Calculated properties

[r2SCAN+rVV10, harmonic] LiIrS2 (lithium iridium sulfide) (P-3m1), element: Li: root-mean-square displacement of Li along one axis at 298 K by r2SCAN = 0.149 Å